Calculated properties

1. bcc Mo Σ11 (113)[11̄0] symmetric tilt grain boundary containing P, substituting on the most open Mo site, one solute atom per 0.99 nm²: DFT-r2SCAN (remark: this method missed its lab check) dopant or impurity segregation energy, bulk Mo substitutional site as zero (negative if trapped) 0.07 eV
2. Sb at the coincidence boundary between Mo (001) and TiN (001), one solute atom per 0.79 nm², matched at 8:9 surface cells, rotated by 45°, TiN strained by -0.7% and -0.7%: DFT-r2SCAN (remark: not checked against measurements; an idealized interface, with no sites tried inside the TiN) segregation energy at the most stable site, relative to a substitutional site in bulk Mo (negative = favorable segregation) -1.55 eV